First-principles data

Within PBEsol ΔSCF on r2SCAN+rVV10 geometries, a surface Cu atom (bonded to 8 Cu, and to Cl of the adsorbate; level with the adsorbate-free surface's top heavy atom; one of 4 alike) beside the adsorbed product of the step SiH2Cl2 → SiH2Cl* + Cl* on bare Cu(100) (coverage 0.99 per nm²) (remark: its lab check passed, but had no case like this; the product may have lower forms) is found to have an EB(Cu 2p3/2) (EF = 0, calibrated to one experimental line) of 932.51 eV and a copper 2p3/2 core-electron binding energy shift (ΔCEBE) from the same level in the substrate of -0.30 eV.